the reaction Al(Me-amd)(CH3)2* → Al(CH3)2* + Me-amd* on Al-terminated θ-CuAl2(001), Me-amd: N,N'-dimethylacetamidinate by rev-vdW-DF2 -> Al-N separation at the saddle point for the dissociating bond 3.03 angstrom, absolute value of the transition-state imaginary frequency, frozen slab 40 1/cm, E_ZPE(TS) − E_ZPE(IS) 0.00 eV
Al/Co-terminated CoAl(110): AlH2(N(CH3)2)* -> AlH2* + N(CH3)2* by rev-vdW-DF2 -> Al-N separation at the saddle point for the dissociating bond 2.40 angstrom, absolute value of the transition-state imaginary frequency, frozen slab 151 1/cm, q_ads(TS), net Bader charge 0.03 e, E_ZPE(TS) − E_ZPE(IS) -0.01 eV
reaction Al(N(CH3)2)2(CH3)* → Al(N(CH3)2)(CH3)* + N(CH3)2* on Al-terminated Al3Ti(110) by rev-vdW-DF2 -> Al-N separation at the saddle point for the dissociating bond 2.81 angstrom, absolute value of the transition-state imaginary frequency, frozen slab 168 1/cm, q_ads(TS), net Bader charge -1.22 e, E_ZPE(TS) − E_ZPE(IS) -0.04 eV
surface reaction Al(N(CH3)2)(ads) → Al(ads) + N(CH3)2(ads) on RuAl(100) with Al termination by rev-vdW-DF2 -> Al-N separation at the saddle point for the dissociating bond 3.46 angstrom, absolute value of the transition-state imaginary frequency, frozen slab 80 1/cm, q_ads(TS), net Bader charge -0.91 e, E_ZPE(TS) − E_ZPE(IS) -0.06 eV
the reaction Al(Me-amd)I* → AlI* + Me-amd* on Al/Ir-terminated IrAl(110), Me-amd: N,N'-dimethylacetamidinate by rev-vdW-DF2 (remark: DFT didn't follow the whole path) -> Al-N separation at the saddle point for the dissociating bond 1.91 angstrom, absolute value of the transition-state imaginary frequency, frozen slab 108 1/cm, q_ads(TS), net Bader charge 0.44 e, E_ZPE(TS) − E_ZPE(IS) 0.01 eV
reaction Al(Me-amd)* → Al* + Me-amd* on Ru(10-15), Me-amd: N,N'-dimethylacetamidinate by rev-vdW-DF2 -> Al-N separation at the saddle point for the dissociating bond 2.48 angstrom, absolute value of the transition-state imaginary frequency, frozen slab 100 1/cm, q_ads(TS), net Bader charge 0.81 e, E_ZPE(TS) − E_ZPE(IS) -0.01 eV
Al(Me-amd)(CH3)* → Al(CH3)* + Me-amd* on Al/Ni-terminated NiAl(110), Me-amd: N,N'-dimethylacetamidinate by rev-vdW-DF2 (remark: DFT didn't follow the whole path) -> Al-N separation at the saddle point for the dissociating bond 3.64 angstrom, absolute value of the transition-state imaginary frequency, frozen slab 15 1/cm, q_ads(TS), net Bader charge 0.00 e, E_ZPE(TS) − E_ZPE(IS) 0.00 eV
reaction Al(N(CH3)2)(CH3)* → Al(CH3)* + N(CH3)2* on Mo(110) by rev-vdW-DF2 -> Al-N separation at the saddle point for the dissociating bond 2.74 angstrom, absolute value of the transition-state imaginary frequency, frozen slab 122 1/cm, q_ads(TS), net Bader charge 0.10 e, E_ZPE(TS) − E_ZPE(IS) -0.02 eV
the reaction Al(N(CH3)2)2Br* → Al(N(CH3)2)Br* + N(CH3)2* on Al-terminated γ-TiAl(110) by rev-vdW-DF2 -> Al-N separation at the saddle point for the dissociating bond 2.98 angstrom, absolute value of the transition-state imaginary frequency, frozen slab 106 1/cm, q_ads(TS), net Bader charge -1.45 e, E_ZPE(TS) − E_ZPE(IS) -0.05 eV
surface reaction Al(N(CH3)2)(CH3)2(ads) → Al(CH3)2(ads) + N(CH3)2(ads) on Al3Sc(111), Al/Sc-terminated by rev-vdW-DF2 -> Al-N separation at the saddle point for the dissociating bond 2.83 angstrom, absolute value of the transition-state imaginary frequency, frozen slab 112 1/cm, q_ads(TS), net Bader charge -0.97 e, E_ZPE(TS) − E_ZPE(IS) -0.06 eV
the reaction Al(N(CH3)2)2(Cp)* → Al(N(CH3)2)(Cp)* + N(CH3)2* on Al-terminated Al3Ta(110) by rev-vdW-DF2 -> Al-N separation at the saddle point for the dissociating bond 2.99 angstrom, absolute value of the transition-state imaginary frequency, frozen slab 159 1/cm, q_ads(TS), net Bader charge -1.24 e, E_ZPE(TS) − E_ZPE(IS) -0.05 eV